First-principles data

When SnSi4C5 (Cm) is calculated with DFT-PBE, the effective mass of electrons is 0.30 m₀. We ran DFT-PBEsol on Ga3P2N (Cc) (+3% uniaxial strain along [100]) and found that its effective mass of electrons is 0.11 m₀. When Y3TlZnP4 (P-43m) is calculated with BLYP, the effective mass of electrons is 0.74 m₀. When VNbO5 (Cm) (+3% (001) biaxial strain) is calculated with rev-vdW-DF2 (remark: doubtful), the effective mass of electrons is 0.82 m₀. We ran DFT-r2SCAN on ScB4N5 (R3m) and found that its effective mass of electrons is 2.76 m₀. We ran mBJ on ScAlO3 (scandium aluminate) (P63/mmc) and found that its effective mass of electrons is 1.83 m₀. When Ag6SiWO8 (R3) is calculated with mBJ, the effective mass of electrons is 0.60 m₀. We ran non-SCC DFTB+LJ (tight binding) on h-boron nitride (P63/mmc) (uniaxially strained by +0.75% along [0001]) and found that its effective mass of electrons is 0.58 m₀. When RbAsF6 (rubidium hexafluoroarsenate) (R-3) is calculated with r²SCAN+rVV10, the effective mass of electrons is 0.86 m₀. We ran DFT-r2SCAN on ordered Mg0.75Hg0.25S (P3m1) (in the unit cell of Cd3HgS4) and found that its effective mass of electrons is 0.22 m₀. When CuAuK6O2 (P-6m2) is calculated with PBE+D3(BJ), the effective mass of electrons is 0.68 m₀. When ordered BaAl2As0.5P1.5 (P21) (uniaxial ε_[100] = -1.5%, ε_⊥ = 0) is calculated with PBE+D4 (remark: doubtful: the k-points may have missed a band edge, or a crossing of bands), the effective mass of electrons is 0.49 m₀.